DFT results

## transition state of the gas-phase protolysis Sc(N(CH3)2)3 + N2H4 → Sc(N(CH3)2)2(NH2NH) + HN(CH3)2, singlet path
ωB97X-D3(BJ) results
absolute value of the imaginary frequency: 1220 cm-1
net Hirshfeld charge on the first reactant moiety: -0.13 e

## gas-phase ligand-exchange TS for Sn(CH3)4 + Zn(C2H5)2 → Sn(C2H5)(CH3)3 + Zn(C2H5)(CH3), singlet path
ωB97X-D3(BJ) results
absolute value of the imaginary frequency: 167 cm-1
d(Sn–Zn) of the additional bond between the reactants: 2.65 angstrom
order of the additional tin-zinc bond between the two reacting species from Mayer analysis: 0.22
net Hirshfeld charge on the first reactant moiety: 0.00 e

## the transition state of the gas-phase protolysis MoI4 + H2O2 → Mo(OOH)I3 + HI, triplet path
ωB97X-D3(BJ) results
absolute value of the imaginary frequency: 794 cm-1
net Hirshfeld charge on the first reactant moiety: -0.04 e
α minus β electron population on the first reactant's atoms: 1.96

## second transition state in the aqueous cleavage of the In-O bond of In(OH)2(H2O)-OGa(OH)2(H2O) (a cluster model of an oxide of In, Ga, Zn or Sn, such as IGZO or ITO) by HF2⁻, 3 further explicit waters, etchant at 1 mol/L, a path on which the metal first binds the new group; at this point: In-F forms
B3LYP-D4/C-PCM results
absolute value of the imaginary frequency: 96 cm-1
interatomic distance r(In-F) for the developing bond: 2.505 angstrom
bond angle between the attacking and departing groups: 83 degrees

## the transition state of the gas-phase silylation Ti(CH3)Cl3 + SiHCl3 → Ti(SiCl3)Cl3 + CH4, singlet path
ωB97X-D3(BJ) results
absolute value of the imaginary frequency: 1008 cm-1
d(Ti–H) of the additional bond between the reactants: 1.76 angstrom
order of the additional titanium-hydrogen bond between the two reacting species from Mayer analysis: 0.31
net Hirshfeld charge on the first reactant moiety: 0.00 e

## saddle point for the gas-phase Nb(CH3O)5 + HCl → Nb(CH3O)4Cl + CH3OH protonolysis reaction, singlet path
ωB97X-D3(BJ) results
absolute value of the imaginary frequency: 21 cm-1
net Hirshfeld charge on the first reactant moiety: 0.35 e

## saddle point for gas-phase formation of RuO(SiF3)F3 from RuOF4 and SiF2 by insertion, singlet path
ωB97X-V results
absolute value of the imaginary frequency: 108 cm-1
net Hirshfeld charge on the first reactant moiety: -0.07 e

## transition state of the gas-phase silylation WH2Cp2 + Si2Cl6 → WH(SiCl3)Cp2 + SiHCl3, singlet path
ωB97X-D3(BJ) results
absolute value of the imaginary frequency: 137 cm-1
d(H–Si) of the additional bond between the reactants: 1.93 angstrom
order of the additional hydrogen-silicon bond between the two reacting species from Mayer analysis: 0.14
net Hirshfeld charge on the first reactant moiety: 0.69 e

## oxidative addition (OA) saddle point of the gas-phase reaction RhCl3 + HBr → RhHBrCl3, triplet path
ωB97X-D3(BJ) results
absolute value of the imaginary frequency: 628 cm-1
net Hirshfeld charge on the first reactant moiety: 0.04 e
α minus β electron population on the first reactant's atoms: 2.00

## first-order saddle point of the gas-phase OAT reaction Mo(CH2CHCHCH2)2 + N2O -> MoO(CH2CHCHCH2)2 + N2, singlet path
ωB97X-D3(BJ) results
absolute value of the imaginary frequency: 201 cm-1
molybdenum–nitrogen interatomic distance (shorter additional reactant–reactant bond): 1.93 angstrom
Mayer bond order of the shorter additional Mo-N bond between the two reactants: 0.77
length of the longer additional bond between the reactants (Mo-N): 2.70 angstrom
Mo–N Mayer bond order (longer extra bond linking the reactants): 0.53
net Hirshfeld charge on the first reactant moiety: 0.46 e

## transition state of the gas-phase protolysis SiH2(N(CH3)2)(OH) + H2O → SiH(N(CH3)2)(OH)2 + H2, singlet path
ωB97X-D3(BJ) results
absolute value of the imaginary frequency: 1136 cm-1
d(Si–H) of the additional bond between the reactants: 1.89 angstrom
order of the additional silicon-hydrogen bond between the two reacting species from Mayer analysis: 0.15
net Hirshfeld charge on the first reactant moiety: -0.10 e

## transition state of the gas-phase protolysis Pt(CH2CHCH2)2 + CH3C(O)OH → Pt(CH2CHCH2)(CH3C(O)O) + CH3CHCH2, singlet path
ωB97X-D3(BJ) results
absolute value of the imaginary frequency: 1281 cm-1
net Hirshfeld charge on the first reactant moiety: 0.08 e

## gas-phase ligand-exchange TS for Pt(CH2CHCH2)2 + GeH4 → PtH(CH2CHCH2) + GeH3CH2CHCH2, singlet path, step 2 of 2
ωB97X-D3(BJ) results
absolute value of the imaginary frequency: 213 cm-1
d(Pt–Ge) of the additional bond between the reactants: 2.58 angstrom
order of the additional platinum-germanium bond between the two reacting species from Mayer analysis: 0.45
net Hirshfeld charge on the first reactant moiety: 0.16 e

## transition state of the gas-phase oxidative addition Ru(Me-amd)2(CO) + N2H4 → Ru(Me-amd)2(NH2)2(CO), singlet path; Me-amd: N,N'-dimethylacetamidinate
ωB97X-D3(BJ) results
remark: spin-contaminated
absolute value of the imaginary frequency: 1614 cm-1
net Hirshfeld charge on the first reactant moiety: 0.08 e
absolute net spin population of the first-reactant fragment: 0.48

## gas-phase ligand-exchange TS for WH2F4 + SiH4 → WH3F3 + SiH3F, singlet path
ωB97X-D3(BJ) results
remark: a structure keeps a stray imaginary mode
absolute value of the imaginary frequency: 198 cm-1
d(W–Si) of the additional bond between the reactants: 2.98 angstrom
order of the additional tungsten-silicon bond between the two reacting species from Mayer analysis: 0.21
net Hirshfeld charge on the first reactant moiety: -0.07 e

## transition state for the gas-phase abstraction reaction Ga(C2H5)3 + NH2 → Ga(C2H4)(C2H5)2 + NH3, doublet path
ωB97X-D3(BJ) results
absolute value of the imaginary frequency: 1213 cm-1
d(Ga–N) of the additional bond between the reactants: 1.98 angstrom
order of the additional gallium-nitrogen bond between the two reacting species from Mayer analysis: 0.75
net Hirshfeld charge on the first reactant moiety: 0.08 e
α minus β electron population on the first reactant's atoms: 0.89

## second transition state for Al–O bond cleavage in AlF2(H2O)-OAl(OH)2(H2O) (Al2O3 cluster model) by H3PO4 in aqueous solution, 3 further explicit waters, etchant at 1 mol/L, a path on which the metal first binds the new group; at this point: Al-O breaks
B3LYP-D4/C-PCM results
absolute value of the imaginary frequency: 67 cm-1

## transition state of the gas-phase oxidative addition Ir(Me-amd)(CO)2 + H2O → IrH(Me-amd)(OH)(CO)2, singlet path; Me-amd: N,N'-dimethylacetamidinate
ωB97X-D3(BJ) results
absolute value of the imaginary frequency: 1364 cm-1
net Hirshfeld charge on the first reactant moiety: 0.09 e

## transition state of the gas-phase protolysis Ir(cod)Cp + CH3OH → Ir(CH3O)(cod) + CpH, singlet path; cod: 1,5-cyclooctadiene
ωB97X-D3(BJ) results
absolute value of the imaginary frequency: 863 cm-1
net Hirshfeld charge on the first reactant moiety: 0.05 e

## transition state of the gas-phase reaction MoH2Cp2 + Si(NH2)(OSiH3)3 → MoH(NHSi(OSiH3)3)Cp2 + H2, singlet path; second reactant: a molecular model of an amino group on oxide; surface modeled: silicon oxynitride
ωB97X-D3(BJ) results
absolute value of the imaginary frequency: 1134 cm-1
d(Mo–H) of the additional bond between the reactants: 1.91 angstrom
order of the additional molybdenum-hydrogen bond between the two reacting species from Mayer analysis: 0.28
net Hirshfeld charge on the first reactant moiety: 0.20 e

## the third transition state in the aqueous cleavage of the Hf-O bond of Hf(OH)3-OHf(OH)3 (a cluster model of HfO2) by HF2⁻, 2 further explicit waters, etchant at 1 mol/L, a path on which the metal first binds the new group; at this point: Hf-F forms
B3LYP-D4/C-PCM results
absolute value of the imaginary frequency: 81 cm-1

## first transition state in the aqueous cleavage of the Hf-O bond of Hf(OH)3-OAl(OH)2(H2O) (a cluster model of doped or mixed HfO2) by HF with H3O⁺, 3 further explicit waters, etchant at 1 mol/L, its parts already together, a path on which the metal first binds the new group; at this point: Hf-F forms
B3LYP-D4/C-PCM results
absolute value of the imaginary frequency: 91 cm-1
bond angle between the attacking and departing groups: 61 degrees

## transition state of the gas-phase reaction Hf(CH3O)(MeCp)2(CH3) + SiH(NH2)3 → HfH(CH3O)(MeCp)(CH3) + Si(NH2)3(cyclo[C(CH3)CHCHCHCH]), singlet path; second reactant: a molecular model of a hydride on nitride; surface modeled: silicon nitride
ωB97X-D3(BJ) results
remark: another of the model's groups binds in the highest saddle, which may lie too low
absolute value of the imaginary frequency: 188 cm-1
d(Hf–Si) of the additional bond between the reactants: 3.08 angstrom
order of the additional hafnium-silicon bond between the two reacting species from Mayer analysis: 0.22
d(Hf–N) of the additional bond between the reactants: 2.31 angstrom
order of the additional hafnium-nitrogen bond between the two reacting species from Mayer analysis: 0.53
net Hirshfeld charge on the first reactant moiety: -0.02 e

## saddle point for the gas-phase SiHCl2F + HF → SiHClF2 + HCl protonolysis reaction, singlet path
ωB97X-D3(BJ) results
absolute value of the imaginary frequency: 333 cm-1
net Hirshfeld charge on the first reactant moiety: -0.10 e